Simulation summary

Compound & Symmetry & Functional & Heat of formation [eV/atom] \\
\hline
MgCdSi2As4 & I-4 & r²SCAN+rVV10 & -0.3 \\
triclinic BaGa$_2$GeS$_6$ & P1 & r²SCAN & -1.1 \\
MgIn2O4 & P4122 & r²SCAN & -2.2 \\
tetragonal vanadium molybdenum oxide VMo$_2$O$_6$ & P4$_2$/mnm & r²SCAN & -2.3 \\